According to PBEsol, ordered AgScS1.5Se0.5 [C2] (biaxially strained by +2% in the (001) plane, cell otherwise fixed) has an energy relative to the unstrained cell of 7.646 meV/atom and a mean in-plane stress, positive in tension of 2.456 GPa. At the BEEF-vdW level, γ-CdH2O2 ((001) plane strained biaxially by +2%) shows an energy relative to the unstrained cell of 1.043 meV/atom and a mean in-plane stress, positive in tension of 0.995 GPa. At the PBEsol level, Pb4SeSnTe4 [C2/m] (uniaxial strain ε = +1% along [001]) shows an energy relative to the unstrained cell of 0.416 meV/atom and a uniaxial stress, positive in tension of 0.421 GPa. At the MACE-MPA-0 (machine-learned potential) level, Al3Ir2Rh [Cmmm] (biaxially strained by +2% in the (001) plane, cell otherwise fixed) shows an energy relative to the unstrained cell of 16.36 meV/atom and a mean in-plane stress, positive in tension of 9.021 GPa. According to r2SCAN+D4, rhombohedral dibismuth tritelluride [R-3m] (-3.6% uniaxial deformation along [1-100], cell otherwise fixed) has an energy relative to the unstrained cell of 10.73 meV/atom and a uniaxial stress, positive in tension of -2.747 GPa. According to LDA, Cs2Pb2Se4Sr [C2/m] ((001) plane strained biaxially by -0.5%) has an energy relative to the unstrained cell of 0.257 meV/atom and a mean in-plane stress, positive in tension of -0.256 GPa. At the MACE-MPA-0 (machine-learned potential) level, BaSn2Te4Tl2 [C2/m] (uniaxial strain ε = +1.5% along [010]) shows an energy relative to the unstrained cell of 0.672 meV/atom and a uniaxial stress, positive in tension of 0.370 GPa. According to LDA, TiCo2Ga [Fm-3m] (+4.5% biaxial strain in the (001) plane) (remark: doubtful) has an energy relative to the unstrained cell of 30.88 meV/atom and a mean in-plane stress, positive in tension of 11.65 GPa. According to PET-OMAD-S+D3(BJ) (machine-learned potential), 3R-gallium monoselenide (+1.5% shear, axes [11-20] and [1-100]) has an energy relative to the unstrained cell of 0.544 meV/atom and a shear stress of 0.517 GPa. According to PET-MAD-S 1.6 (machine-learned potential), hafnium lead carbide MAX phase ((0001) plane strained biaxially by +1.5%) has an energy relative to the unstrained cell of 6.109 meV/atom and a mean in-plane stress, positive in tension of 3.574 GPa. According to vdW-DF2, Hf2SnSSe5 [Cm] (+1% uniaxial strain along [010]) has an energy relative to the unstrained cell of 0.681 meV/atom and a uniaxial stress, positive in tension of 0.800 GPa. According to rev-vdW-DF2, wurtzite zinc telluride [P63mc] ((10-10) plane strained biaxially by +1.2%) has an energy relative to the unstrained cell of 1.979 meV/atom and a mean in-plane stress, positive in tension of 0.972 GPa. According to r2SCAN+D3(BJ), α-Bi2O5Se (+1.6% uniaxial deformation along [001], cell otherwise fixed) has an energy relative to the unstrained cell of 1.354 meV/atom and a uniaxial stress, positive in tension of 1.694 GPa. At the SevenNet-l3i5+D3(BJ) (machine-learned potential) level, Cs2H4Mg [I4/mmm] (uniaxial strain ε = +0.8% along [100]) shows an energy relative to the unstrained cell of 0.151 meV/atom and a uniaxial stress, positive in tension of 0.318 GPa. At the r2SCAN+rVV10 level, MoN2 [P63/mmc] (+2.4% uniaxial strain along [11-20], other dimensions held) shows an energy relative to the unstrained cell of 8.465 meV/atom and a uniaxial stress, positive in tension of 12.21 GPa. At the r2SCAN level, half-Heusler PtSnZr (uniaxial strain ε = -1.5% along [001]) shows an energy relative to the unstrained cell of 2.521 meV/atom and a uniaxial stress, positive in tension of -2.504 GPa. At the r2SCAN level, CoGeIrTi [I-4m2] (uniaxial strain ε = +2% along [001]) shows an energy relative to the unstrained cell of 4.136 meV/atom and a uniaxial stress, positive in tension of 5.036 GPa. According to PET-OMat-S+D3(BJ) (machine-learned potential), BaWSe4 [I41/amd] (-2% biaxial strain in the (001) plane) has an energy relative to the unstrained cell of 4.633 meV/atom and a mean in-plane stress, positive in tension of -1.121 GPa. At the MACE-MPA-0 (machine-learned potential) level, RbNaMgO2 [C2/c] (+1.5% biaxial strain in the (001) plane) shows an energy relative to the unstrained cell of 2.023 meV/atom and a mean in-plane stress, positive in tension of 1.278 GPa. According to PET-MAD-S 1.6 (machine-learned potential), ordered Hf0.5Zr0.5O2 [I-4m2] (biaxially strained by +1.5% in the (001) plane, cell otherwise fixed) has an energy relative to the unstrained cell of 8.498 meV/atom and a mean in-plane stress, positive in tension of 6.172 GPa. According to LDA, GaInSTe2 [Cc] ((001) plane strained biaxially by -0.5%) has an energy relative to the unstrained cell of 0.313 meV/atom and a mean in-plane stress, positive in tension of -0.377 GPa. At the LDA level, Ca2SnTe3 [Immm] (+2% uniaxial strain along [010]) shows an energy relative to the unstrained cell of 4.148 meV/atom and a uniaxial stress, positive in tension of 2.080 GPa. At the PBEsol level, titanium(IV) oxide-II [Pbcn] ((001) plane strained biaxially by -1%) shows an energy relative to the unstrained cell of 2.302 meV/atom and a mean in-plane stress, positive in tension of -3.693 GPa. According to GFN1-xTB (tight binding), InGa2P2As [I-4m2] (+2.4% biaxial strain in the (001) plane) has an energy relative to the unstrained cell of 7.337 meV/atom and a mean in-plane stress, positive in tension of 2.014 GPa. At the PBEsol level, AgBi3S6 [P-1] (+1.6% uniaxial deformation along [010], cell otherwise fixed) shows an energy relative to the unstrained cell of 2.161 meV/atom and a uniaxial stress, positive in tension of 1.784 GPa. According to PET-OMat-S (machine-learned potential), MnPt5 [Cmmm] (-1% biaxial strain in the (010) plane) has an energy relative to the unstrained cell of 1.968 meV/atom and a mean in-plane stress, positive in tension of -2.191 GPa. According to r2SCAN+SOC, weberite-type La3O7Ta (uniaxial strain ε = -3% along [010]) has an energy relative to the unstrained cell of 6.313 meV/atom and a uniaxial stress, positive in tension of -4.579 GPa. At the CHGNet 0.3.0+D3(BJ) (machine-learned potential) level, alpha-bismuth sesquioxide ((001) plane strained biaxially by +0.8%) (remark: doubtful: it relaxed to a cell whose proportions differ from the given one's by over 8%) shows an energy relative to the unstrained cell of 0.544 meV/atom and a mean in-plane stress, positive in tension of 0.678 GPa. At the SevenNet-l3i5+D3(BJ) (machine-learned potential) level, Al2CNOSc [R-3m] (uniaxial strain ε = -1.5% along [11-20]) shows an energy relative to the unstrained cell of 2.190 meV/atom and a uniaxial stress, positive in tension of -4.244 GPa. At the PET-OMAD-S (machine-learned potential) level, Mg3MoP4 [Pmn21] (uniaxial strain ε = +1% along [100]) shows an energy relative to the unstrained cell of 0.182 meV/atom and a uniaxial stress, positive in tension of 0.236 GPa. According to GFN1-xTB (tight binding), Ag8Al [I4/mmm] ((110) plane strained biaxially by +1.5%) has an energy relative to the unstrained cell of 0.879 meV/atom and a mean in-plane stress, positive in tension of 0.601 GPa. At the PET-MAD-S 1.6+D3(BJ) (machine-learned potential) level, Bi3InS6 [R3m] (+4.5% biaxial strain in the (0001) plane, other dimensions held) shows an energy relative to the unstrained cell of 36.53 meV/atom and a mean in-plane stress, positive in tension of 4.840 GPa.